## TiCoNiSi2 (I-4m2), (100) surface, 7.1 Å film
DFT-PBEsol results
mean density of states in a window of roughly ±0.2 eV centred on E_F: 0.852 states/eV per atom

## YScInN3 (I4mm), (110) surface, 7.0 Å film
SevenNet-l3i5 (machine-learned potential) results
surface energy: 0.77 J/m²

## tetragonal BiOBr (P4/nmm), sheet, 1 layer
r²SCAN+D3(BJ) results
E_vac − E_CBM: 4.68 eV

## CoSi₂ (R3̄m), Fe substitutional on Co (FeCo), under -2.25% of biaxial strain in the (111) plane, 1 in 8
DFT-PBEsol results
energy of substitution: 0.62 eV

## ZrTiH2 (Pmmm), neutral Ti vacancy, 32-atom cell, from the pure elements
r²SCAN+D3(BJ) results
formation energy E_f: 2.96 eV

## ordered Sr₀.₅Ca₀.₅H₂, (010) slab, about 14 Å thick (on the ordered crystal's own axes), with F for the outermost H
DFT-PBEsol results
VBM depth below vacuum: 3.80 eV

## Sn₄S₄Te₃Se, atomically thin sheet
DFT (LDA) results
workfunction: 5.02 eV

## ScYN₂ (C2/m)
PET-MAD-S 1.6 (machine-learned potential) results
bulk modulus: 159 GPa

## Zr2CSn MAX phase (P63/mmc), neutral C vacancy, 32-atom cell, from the pure elements
DFT (r2SCAN) results
formation energy E_f: 3.32 eV

## WVCN (112̄0) (R3m), 7.5 Å film
DFT-PBEsol results
mean density of states in a window of roughly ±0.2 eV centred on E_F: 0.632 states/eV per atom

## Al₂O₃, (0001) slab, about 11 Å thick, with Sc for the outermost Al
DFT-PBEsol results
calculated bandgap: 2.00 eV

## GaGdO₃ (001) (C2/m), 5.8 Å film
DFT-PBEsol results
net magnetization: 1.40 μB per atom